DFT results

* As2Se3 in non-crystalline form, one CO2 molecule: transition-state theory on rev-vdW-DF2 on r2SCAN+rVV10 geometries (remark: not checked against measurements; a learned potential made the glass; uncertain by an order of magnitude or more; a real film may be far more permeable; in some cells a lower path may be missing, or the top is approximate, as no saddle converged) log10 of the permeability in mol/(m s Pa) (dilute gas, 25 °C, median over 5 cells) -29.3, log10 of the permeability in mol/(m s Pa) (dilute gas, 200 °C, median over 5 cells) -24.2, log10 of the permeability in mol/(m s Pa) (dilute gas, 400 °C, median over 5 cells) -21.5